First-principles data

crystal, symmetry, functional, result
ScIrAl5, P4/mmm, DFT (r2SCAN), electronic density of states at the Fermi level N(E_F) 0.27 per eV per atom
Na6CuCl8, I4/mmm, r2SCAN shifted to the HSE06 gap, long-wavelength limit of the optical refractive index n_∞ 1.60; ε_∞ 2.57; index of refraction at 589 nm 1.63; double refraction at long wavelengths 0.024; birefringence at 589 nm 0.027; threshold energy for direct absorption of 1 per micrometer 3.03 eV
RbCuGaF6, C2, r2SCAN+U, volume 16.2 Å³ per atom
AgPd3S4, P42/m, hybrid DFT (HSE06), calculated E_gap 0.00 eV